{"formula": "amorphous SiO2 surface bearing 4.1 OH groups per nm²", "case": "reaction OctSH → C8H17S* + H* (by S-H scission, opening one of the surface's Si-O bonds; OctSH = 1-octanethiol), slab cell with a surface area of 2.90 nm²", "xc": "rev-vdW-DF2//r2SCAN+rVV10", "remark": "r2SCAN+rVV10 missed its lab check on barriers; a lower path may exist; one patch of a glass that a learned potential made; the slab has a lower form", "activation barrier from the adsorbed state [eV]": 1.75, "transition-state energy relative to the separated reactants [eV]": 0.75}
{"formula": "otherwise clean Si(001)-2×1", "case": "reaction F* + H* → HF(g) (recombinative desorption) at the two atoms of one dimer (Si-F and Ge-H), lateral cell size 2.36 nm²", "xc": "RPBE//r2SCAN+rVV10", "remark": "r2SCAN+rVV10 missed its lab check on barriers", "barrier height ΔE‡ [eV]": 2.22, "activation barrier for the reverse reaction, starting from the adsorbed products [eV]": 0.20, "overall energy barrier including desorption (largest rise from any state to a subsequent one) [eV]": 2.22}
{"formula": "hydroxylated m-ZrO2(-111) with 4.5 bridging OH/nm²", "case": "reaction O-H* + MoOF4 → O-MoOF3* + HF, slab cell with a surface area of 1.33 nm²", "xc": "optB88-vdW//r2SCAN+rVV10", "remark": "r2SCAN+rVV10 missed its lab check on barriers; a lower path may exist; includes a rearrangement of the surface", "activation barrier from the adsorbed state [eV]": 0.79}
{"formula": "Mo(110) with a (2×1) array of threefold-coordinated O adatoms at a coverage of 0.5 ML", "case": "reaction BuSH → SBu* + H* (by S-H scission, on the surface's metal atoms; BuSH = butanethiol), slab cell with a surface area of 1.12 nm²", "xc": "rev-vdW-DF2//r2SCAN+rVV10", "remark": "r2SCAN+rVV10 missed its lab check on barriers", "activation barrier from the adsorbed state [eV]": 0.35, "transition-state energy relative to the separated reactants [eV]": -0.94}
{"formula": "Si(100)-(2×1), with one OH and one H on each dimer, and every OH on the same side of the row", "case": "reaction OH* + aniline → NHPh* + H2O, 1.18 nm² cell", "xc": "r2SCAN+rVV10", "remark": "this method missed its lab check on barriers", "activation barrier from the adsorbed state [eV]": 1.56, "transition-state energy relative to the separated reactants [eV]": 0.79}
{"formula": "β-Si3N4(0001) with 6.0 OH and 6.0 NH per nm², carrying the product of O-H* + Ru(tmm)(CO)3 → O-Ru(CO)3(tmm·H)*", "case": "reaction Ru(CO)3(tmm·H)* + H2 → RuH(CO)3(tmm·H)* + H* (with that H on an atom that held the fragment), 1.50 nm² cell", "xc": "ωB97M-V//r2SCAN+rVV10", "remark": "not checked against measurements; the slab has a lower form", "activation barrier from the adsorbed state [eV]": 1.00, "transition-state energy relative to the separated reactants [eV]": 0.91, "ΔE_rxn (separated reactants → adsorbed products) [eV]": 0.06}
{"formula": "clean (10-10) facet of wurtzite-structure ZnO", "case": "ligand transfer O* + SOCl2 → O-SOCl* + Cl*, which hands Cl to a top Zn atom (originally bonded to 3 O), A = 1.34 nm² per surface cell", "xc": "r2SCAN+rVV10", "remark": "not checked against measurements; no saddle was found", "ETS − EIS [eV]": 0.00}
{"formula": "amorphous Al2O3 with 7.2 OH per nm²", "case": "reaction C11H19O2* + H* → Hthd at a full inhibitor layer of 2,2,6,6-tetramethyl-3,5-heptanedione (enol) (bound by Hthd + OH* → C11H19O2* + H2O; 1.8 per nm²), 1.11 nm² cell", "xc": "r2SCAN+rVV10", "remark": "this method missed its lab check on layers' densities and losses; crowded by its periodic images; one patch of a glass that a learned potential made; the slab has a lower form", "activation energy (E_act) [eV]": 1.41}
{"formula": "non-crystalline Si2N2O", "case": "reaction Si-N + H2 → Si-H + H-N of one molecule with one Si-N bond, bond with the minimum transition-state energy among those sampled", "xc": "PBE0-D3(BJ) on r2SCAN+rVV10 geometries", "remark": "barely checked against measurements; a learned potential made the glass; probably about 0.2 eV too low, to judge by coupled cluster on molecules", "reaction barrier measured from the molecule's most stable state beside the bond [eV]": 0.54}
{"formula": "amorphous HfO2 surface bearing 6.7 OH groups per nm²", "case": "reaction Hf(NEtMe)4 → HfC12H32N4(H)* (in which the surface's O-H bond parts, with what it took from the surface in brackets; Hf(NEtMe)4 = tetrakis(ethylmethylamido)hafnium) at a full inhibitor layer of acetic acid (bound by AcOH + OH* → C2H3O2* + H2O; 6.7 per nm²), less one molecule per cell,, slab cell with a surface area of 1.19 nm²", "xc": "optB88-vdW//r2SCAN+rVV10", "remark": "not checked against measurements; crowded by its periodic images; one patch of a glass that a learned potential made", "activation barrier from the adsorbed state [eV]": 0.87}
{"formula": "otherwise H-terminated Ge(110)", "case": "reaction SiH3CH3(g) → SiH3* + CH3* (dissociative adsorption) at two bonded surface atoms (bare Ge and bare Ge), lateral cell area of 1.36 nm²", "xc": "RPBE//r2SCAN+rVV10", "remark": "r2SCAN+rVV10 missed its lab check on barriers", "activation energy from the adsorbed state [eV]": 1.87, "transition-state energy relative to the separated reactants [eV]": 2.05, "reverse barrier [eV]": 2.52, "overall reaction barrier, maximum energy rise from any state to a subsequent state [eV]": 2.05}
{"formula": "W(110) (clean surface)", "case": "reaction triazole → C2H3N3* (with its ring open; triazole = 1,2,4-triazole), slab cell with a surface area of 1.13 nm²", "xc": "rev-vdW-DF2//r2SCAN+rVV10", "remark": "r2SCAN+rVV10 missed its lab check on barriers", "activation barrier from the adsorbed state [eV]": 0.22, "transition-state energy relative to the separated reactants [eV]": -1.96}
{"formula": "otherwise adsorbate-free Si(001) 2×1 surface with one C atom in the subsurface directly under the adsorption site", "case": "reaction GeH3* → GeH2* + H* (decomposition of an adsorbed fragment; the group's H moves to a surface Si atom that is three or more bonds from its site, and its Ge atom bonds to a surface Si atom that is two bonds from its site) at the two atoms of one dimer (Si-GeH3 and Si-H), lateral cell area of 2.36 nm²", "xc": "RPBE//r2SCAN+rVV10", "remark": "r2SCAN+rVV10 missed its lab check on barriers; other bonds change too", "forward reaction barrier, Ea,fwd [eV]": 0.78, "reverse barrier [eV]": 2.16}
{"formula": "bare GaN(10-10)", "case": "reaction MoO2Cl2 → MoO2Cl* + Cl* (dissociative adsorption), 0.99 nm² cell", "xc": "rev-vdW-DF2//r2SCAN+rVV10", "remark": "r2SCAN+rVV10 missed its lab check on barriers; a higher saddle may lie on the way; the saddle covers only a later part of the step; the saddle may be that of another motion", "Ea from the start of the path [eV]": 0.48, "transition-state energy relative to the separated reactants [eV]": -2.64, "reverse barrier [eV]": 0.43}
{"formula": "clean silicon (001) surface with a 2×1 reconstruction", "case": "reaction SiH4(g) → SiH3* + H* (dissociative adsorption; SiH3 goes to the Sb atom and H to the Si atom) at the two atoms of one dimer (bare Si and bare Sb), lateral cell area of 2.36 nm²", "xc": "rev-vdW-DF2//r2SCAN+rVV10", "remark": "r2SCAN+rVV10 missed its lab check on barriers; a barrierless path may exist; a lower path may exist; other bonds change too; the saddle covers only part of the step", "activation energy from the adsorbed state [eV]": 0.62, "transition-state energy relative to the separated reactants [eV]": 0.35}
{"formula": "YF3(010)", "case": "ligand transfer F* + Hhfac → hfac* + HF, which hands hfac to a top Y atom (originally bonded to 8 F), 1.66 nm² cell", "xc": "r2SCAN+rVV10", "remark": "this method missed its lab check on barriers", "activation energy from the adsorbed state [eV]": 0.69, "transition-state energy relative to the separated reactants [eV]": -0.58, "reverse activation barrier relative to the adsorbed products [eV]": 0.11}